crystal & space group & method & result \\
\hline
gold zirconium germanide Au$_2$ZrGe & P4/mmm & DFT-r2SCAN & electrons per atom (filled shells, Au 5d) 9.6; band centre from the Fermi level (filled shells, Au 5d) -4.74 eV; electrons per atom (filled shells, Zr 4d) 3.2; band centre from the Fermi level (filled shells, Zr 4d) -2.56 eV; electrons per atom (filled shells, Ge 4s) 1.5; band centre from the Fermi level (filled shells, Ge 4s) -8.51 eV \\
sodium uranium neptunium nitride Na$_4$U$_3$NpN$_8$ & R$\bar{3}$m & DFT-r2SCAN & electrons per atom (filled shells, U 6d) 1.9; band centre from the valence band top (filled shells, U 6d) -3.76 eV; electrons per atom (filled shells, U 5f) 2.6; band centre from the valence band top (filled shells, U 5f) -1.96 eV; electrons per atom (filled shells, Np 6d) 1.7; band centre from the valence band top (filled shells, Np 6d) -3.55 eV \\
lithium cadmium iodide Li$_6$CdI$_8$ & Fm$\bar{3}$m & r2SCAN+rVV10 & electrons per atom (filled shells, Cd 4d) 10; band centre from the valence band top (filled shells, Cd 4d) -7.59 eV; electrons per atom (filled shells, I 5p) 5.6; band centre from the valence band top (filled shells, I 5p) -1.41 eV \\
NaLa2WO6 & P21/c & r2SCAN+U & electrons per atom (filled shells, O 2p) 4.9; band centre from the valence band top (filled shells, O 2p) -4.09 eV \\
Ca3Ga9Ge2 & Immm & DFT-r2SCAN & electrons per atom (filled shells, Ge 4p) 2.7; band centre from the Fermi level (filled shells, Ge 4p) -3.61 eV \\
La$_4$RhZn$_3$ intermetallic & P4/mmm & DFT-r2SCAN & electrons per atom (filled shells, La 5d) 2.5; band centre from the Fermi level (filled shells, La 5d) -1.76 eV; electrons per atom (filled shells, La 4f) 0.2; band centre from the Fermi level (filled shells, La 4f) -1.21 eV; electrons per atom (filled shells, Rh 4d) 8.4; band centre from the Fermi level (filled shells, Rh 4d) -2.21 eV \\
C$_8$H$_8$N$_2$S & P$\bar{1}$ & r2SCAN+rVV10 & electrons per atom (filled shells, C 2p) 2.8; band centre from the valence band top (filled shells, C 2p) -4.96 eV; electrons per atom (filled shells, H 1s) 0.7; band centre from the valence band top (filled shells, H 1s) -5.38 eV; electrons per atom (filled shells, N 2p) 3.5; band centre from the valence band top (filled shells, N 2p) -3.83 eV \\
BaSrSn$_4$ intermetallic & P2/m & DFT-r2SCAN & electrons per atom (filled shells, Ba 5p) 5.9; band centre from the Fermi level (filled shells, Ba 5p) -14.55 eV; electrons per atom (filled shells, Sn 5s) 1.5; band centre from the Fermi level (filled shells, Sn 5s) -7.78 eV; electrons per atom (filled shells, Sn 5p) 3.1; band centre from the Fermi level (filled shells, Sn 5p) -2.86 eV \\